Simulation summary

| Formula | Symmetry | Theory | Result |
|---|---|---|---|
| Pd3CuZn2 | P4/mmm | r2SCAN | electronic density of states near the Fermi level (within about 0.4 eV) 0.270 states/eV per atom |
| Pt2AuZn3 | P4/mmm | PET-OMat-S (machine-learned potential) | polycrystalline shear modulus in the Voigt-Reuss-Hill approximation 42.37 GPa; modulus of elasticity (Hill average) 115.7 GPa; stiffness matrix element C11 221.5 GPa; stiffness matrix element C12 99.35 GPa; stiffness matrix element C13 124.6 GPa; stiffness matrix element C33 161.0 GPa |
| B10N8AsP | C222 | PET-OMat-S (machine-learned potential) | bulk elastic modulus 285 GPa |
| Ru2AlSi | P4/mmm | MS-B86bl | electronic density of states near the Fermi level (within about 0.2 eV) 0.424 states/eV per atom; average electron speed at the Fermi level 5.681 10⁵ m/s |